Q: What does a collision-limit estimate on ωB97M-V//PBE0-D3(BJ) give for the gas-phase reaction Nb(OEt)5 → Nb(OEt)4 + OEt (remark: not checked against measurements)?
A: The upper limit of log10 k∞ (k∞ in s⁻¹) at 200 °C is -19.6, the upper limit of log10 k∞ (k∞ in s⁻¹) at 300 °C is -12.5 and the upper limit of log10 k∞ (k∞ in s⁻¹) at 400 °C is -7.5.

Q: What does a collision-limit estimate on r²SCAN-D4//PBE0-D3(BJ) give for the gas-phase reaction YFCl2 → YCl2 + F (remark: not checked against measurements)?
A: The upper limit of log10 k∞ (k∞ in s⁻¹) at 200 °C is -55.9, the upper limit of log10 k∞ (k∞ in s⁻¹) at 300 °C is -43.2 and the upper limit of log10 k∞ (k∞ in s⁻¹) at 400 °C is -34.3.

Task: estimate the a collision-limit estimate on ωB97M-V//PBE0-D3(BJ) result for the gas-phase reaction Ir(Me-amd)(CO)2 → Ir(CO)2 + Me-amd (Me-amd: N,N'-dimethylacetamidinato) (remark: not checked against measurements; unsure, as CCSD(T) disagrees; spin-orbit coupling is treated only roughly).
Answer: upper limit of log10 k∞ (k∞ in s⁻¹) at 200 °C -24.6, upper limit of log10 k∞ (k∞ in s⁻¹) at 300 °C -16.9 and upper limit of log10 k∞ (k∞ in s⁻¹) at 400 °C -11.5

Q: What does a collision-limit estimate on r²SCAN-D4//PBE0-D3(BJ) give for the gas-phase reaction MoOCl4 → MoCl4 + O (remark: not checked against measurements)?
A: The upper limit of log10 k∞ (k∞ in s⁻¹) at 200 °C is -35.9, the upper limit of log10 k∞ (k∞ in s⁻¹) at 300 °C is -26.6 and the upper limit of log10 k∞ (k∞ in s⁻¹) at 400 °C is -20.0.

Task: estimate the a collision-limit estimate on r²SCAN-D4//PBE0-D3(BJ) result for the gas-phase reaction InMe2F → InMeF + Me (remark: not checked against measurements).
Answer: upper limit of log10 k∞ (k∞ in s⁻¹) at 200 °C -7.7, upper limit of log10 k∞ (k∞ in s⁻¹) at 300 °C -3.2 and upper limit of log10 k∞ (k∞ in s⁻¹) at 400 °C 0.0

Q: What does a collision-limit estimate on CCSD(T)//PBE0-D3(BJ) give for the gas-phase reaction [LaH3]2 → 2 LaH3 (remark: not checked against measurements)?
A: The upper limit of log10 k∞ (k∞ in s⁻¹) at 200 °C is -13.9, the upper limit of log10 k∞ (k∞ in s⁻¹) at 300 °C is -8.2 and the upper limit of log10 k∞ (k∞ in s⁻¹) at 400 °C is -4.2.

Task: estimate the a collision-limit estimate on ωB97M-V//PBE0-D3(BJ) result for the gas-phase reaction [Zr(NHMe)4]2 → 2 Zr(NHMe)4 (remark: not checked against measurements).
Answer: upper limit of log10 k∞ (k∞ in s⁻¹) at 200 °C 4.2, upper limit of log10 k∞ (k∞ in s⁻¹) at 300 °C 7.3 and upper limit of log10 k∞ (k∞ in s⁻¹) at 400 °C 9.5

Q: What does a collision-limit estimate on PBE0-D3(BJ) give for the gas-phase reaction InH2(OiPr) → InH2 + OiPr (remark: not checked against measurements)?
A: The upper limit of log10 k∞ (k∞ in s⁻¹) at 200 °C is -16.6, the upper limit of log10 k∞ (k∞ in s⁻¹) at 300 °C is -10.5 and the upper limit of log10 k∞ (k∞ in s⁻¹) at 400 °C is -6.3.